Computed values

Ba2ZnMoO6 (Fm-3m, no. 225)
functional: DFT (r2SCAN)
formation energy: -2.59 eV/atom

silicon oxide phosphate (R-3, no. 148)
functional: derived from the RPA on the volume (on r2SCAN's orbitals)
density by the RPA: 2.816 g/cm³